Calculated properties

Calculations on conduction electrons in monoclinic YAgMo<sub>2</sub>O<sub>8</sub> (silver yttrium molybdate) (space group No. 12) with HSE06 + SOC yield a Seebeck coefficient S at T = 600 K and doping concentration 1e+18 cm⁻³ of -741 uV/K, a Seebeck coefficient S at T = 600 K and doping concentration 1e+19 cm⁻³ of -542 uV/K, a Seebeck coefficient S at T = 600 K and doping concentration 1e+20 cm⁻³ of -345 uV/K and a Seebeck coefficient S at T = 600 K and doping concentration 1e+21 cm⁻³ of -157 uV/K.